Simulation summary

[r²SCAN+rVV10] amorphous SiO2 functionalized with Si-CH3 at 4.1 groups per nm², etch step (*O)3Si(CH3) + HF(g) → (*O)2SiF(CH3) + *OH (HF breaking the Si-O back bond), Si site with initial Si-O bond lengths of 1.62, 1.64 and 1.67 Å and Si-C of 1.85 Å, cleavage of the 1.62 Å bond, 1.45 nm² surface cell (remark: one patch of a glass that a learned potential made; one site of one small amorphous model): E_HOMO (slab, before reaction, vs. vacuum) = -7.25 eV, pre-reaction lowest unoccupied energy level of the slab with respect to vacuum = -1.11 eV, Δμ_⊥ per cell (initial surface → TS, outward positive) = -0.22 e Å
[HSE06-D3(BJ)//r²SCAN+rVV10] Si(100)-(2×1), with one OH and one H on each dimer, and every OH on the same side of the row, 1.18 nm² cell: HOMO level of the slab relative to vacuum = -5.22 eV, vacuum-referenced conduction band minimum (CBM) of the slab = -3.23 eV